crystal, symmetry, functional, N_5d(E_F) of W in states/(eV·W atom), N_3d(E_F) of Mn in states/(eV·Mn atom), N_4s(E_F) of As in states/(eV·As atom), N_4p(E_F) of As in states/(eV·As atom)
orthorhombic As2MnW, No. 31, DFT-r2SCAN, 0.55, 0.26, 0.015, 0.10